Sr2BiInS5 [Cmc21] by r2SCAN+rVV10 and r2SCAN -> elastic stiffness constant C44 25.5 GPa, elastic stiffness constant C55 37.5 GPa, elastic stiffness constant C66 27.0 GPa
Mg3CrN4 [Pmn2_1] by r2SCAN meta-GGA -> elastic stiffness constant C11 223 GPa, elastic stiffness constant C12 106 GPa, elastic stiffness constant C13 98.4 GPa, elastic stiffness constant C22 226 GPa, elastic stiffness constant C23 95.7 GPa, elastic stiffness constant C33 178 GPa